Simulation summary

La8N4O3Se3 (Pm, #6) by DFT-PBEsol => average O-site bond length (5 nearest neighbors) 2.652 angstrom